Formula & Space group & Case & Functional & Remark & Result & experiment \\
\hline
polar orthorhombic O$_2$Zr(100) & - & 7.9 Å film & rigid-ion Morse (force field) & doubtful: the cells may differ in a second way, such as a distortion that only some of them made, so their differences needn't come from the stated change & surface energy 2.10 J/m2 & O2Zr (amorphous): mean surface energy = 0.7 J/m² (surface enthalpy, derived from calorimetric data) \\
AlZr$_3$(111) & Pm-3m, no. 221 & 7.5 Å film & PET-MAD-S 1.6 (machine-learned potential) & - & surface energy 1.79 J/m2 & - \\
ordered W$_{0.125}$Mo$_{0.875}$N & Pmm2, no. 25 & neutral V$_{N}$ (site 4 of 4), 32-atom cell, from the pure elements & PET-MAD-S 1.6 (machine-learned potential) & - & formation energy 1.47 eV & - \\
AgAlCuNi & F-43m, no. 216 & - & LAK & - & density of states within about 0.4 eV of the Fermi level 0.408 states/eV per atom & - \\
Al$_2$NiO$_4$ & Fd-3m, no. 227 & - & DFT-PBEsol & - & largest spin moment on one atom 1.487 μB & - \\
Pt$_3$Se$_5$Te & P3m1, no. 156 & P$_{Se}$ (site 3 of 5), 5% P & PBE+D3(BJ) & doubtful: the average over energy may be far from the value at the Fermi level itself, and can even change the other way & density of states within about 0.4 eV of the Fermi level 0.293 states/eV per atom & - \\
AgCl$_2$Li(10-10) & R-3m, no. 166 & 8.6 Å film & HSE03 & - & ionization potential 6.71 eV & - \\
alpha-Ge$_3$N$_4$ & - & - & DFT (LDA) & - & computed widest gap near the Fermi level 2.360 eV; computed gap between filled and empty levels 2.360 eV & - \\
γ-Ni$_2$O$_4$Si & - & neutral V$_{Si}$, 28-atom cell & DFT (LDA) & - & computed gap between filled and empty levels 0.000 eV & - \\
MnVSi2 & P21 & - & DFT-PBEsol & - & density of states within about 0.2 eV of the Fermi level 0.803 states/eV per atom; spin polarisation near the Fermi level 2.54 %; largest spin moment on one atom 0.677 μB & - \\
HfO$_8$Si$_2$Zr & Cm, no. 8 & Nb$_{Si}$ (site 1 of 2), 1 in 6 & r2SCAN+D3(BJ)-ATM & - & net spin moment of the cell 1 μB; largest spin moment on one atom 0.358 μB & - \\
1T-HfS2 & P-3m1 & sheet, 1 layer & MS2 & - & ionization potential 6.63 eV & - \\